Calculated properties

We ran scalar-relativistic LDA on the Sc + Ni system (two neutral atoms in free space) (lowest state found, E(AB) − E(A) − E(B)) (remark: not checked against measurements) and found that its interaction energy (0.2 Å apart) is 10879.2 eV, its interaction energy (0.25 Å apart) is 6642.5 eV, its interaction energy (0.3 Å apart) is 4253.2 eV, its interaction energy (0.35 Å apart) is 2863.1 eV, its interaction energy (0.4 Å apart) is 2020.4 eV and its interaction energy (0.45 Å apart) is 1473.5 eV.

When an isolated pair of neutral Ni and In atoms (lowest electronic state found, relative to the separate atoms) is calculated with scalar-relativistic r2SCAN (remark: not checked against measurements), the interaction energy (2.2 Å apart) is -1.761 eV.